* antipolar orthorhombic (Pbca) ZrO2 with Y on 6.25% of the cation sites and compensating vacancies on 1.56% of the O sites, with the dopants filling adjacent cation planes in turn, normal to the polar phase's b axis, stress-free, Zr30Y2O63 cell: DFT (PBEsol) shortest cell edge in the pseudocubic setting 5.039 Å, intermediate pseudocubic lattice parameter 5.098 Å, pseudocubic long-axis length 5.259 Å
* Ga-substituted m-phase ZrO₂ (P21/c) with a Ga cation fraction of 6.25% and a compensating O-vacancy fraction of 1.56%, clamped to the polar phase's (001) plane at -2% biaxial strain, in its own lowest orientation, one quasi-random Zr30Ga2O63 cell: DFT (PBEsol) (remark: not checked against measurements) shortest cell edge in the pseudocubic setting 4.940 Å, intermediate pseudocubic lattice parameter 5.142 Å, pseudocubic long-axis length 5.370 Å
* ZrO₂ in the antipolar Pbca structure with a cation-site Si doping level of 6.25%, clamped to the polar phase's (001) plane at +2% biaxial strain, in its own lowest orientation, one quasi-random Zr30Si2O64 cell: r²SCAN+rVV10 (remark: not checked against measurements) shortest cell edge in the pseudocubic setting 4.935 Å, intermediate pseudocubic lattice parameter 5.150 Å, pseudocubic long-axis length 5.412 Å
* nonpolar orthorhombic Pbcn HfO₂ co-doped with 12.5% Sc on the cation sublattice and 6.25% F on the anion sublattice, stress-free, one quasi-random Hf28Sc4O60F4 cell: DFT (r2SCAN) (remark: not checked against measurements) shortest cell edge in the pseudocubic setting 4.904 Å, intermediate pseudocubic lattice parameter 5.230 Å, pseudocubic long-axis length 5.738 Å